{"compound": "monoclinic ZrO2", "system": "interstitial fluorine, q = -1", "method": "r2SCAN", "remark": "such values missed their lab check, which had only other elements", "Zr 3d binding energy shift relative to defect-free bulk in the initial-state approximation (single atom 3.6 Å from the defect centre) [eV]": -0.24, "Zr 3d binding energy shift relative to defect-free bulk in the initial-state approximation (single atom 4.5 Å from the defect centre) [eV]": -0.25}
{"compound": "HfZrO4", "space_group": "Pc", "system": "F on O's site next to a vacancy of Zr, polar orthorhombic phase, Hf and Zr in alternate (001) planes, charge -3, on the O site with 2 Zr at 2.04 to 2.16 Å and 1 Hf at 2.13 Å", "method": "r2SCAN", "remark": "such values missed their lab check, which had only other elements", "Zr 3d binding energy shift relative to defect-free bulk in the initial-state approximation (single atom 2.9 Å from the defect centre) [eV]": -0.20, "Zr 3d binding energy shift relative to defect-free bulk in the initial-state approximation (single atom 3.5 Å from the defect centre) [eV]": -0.76}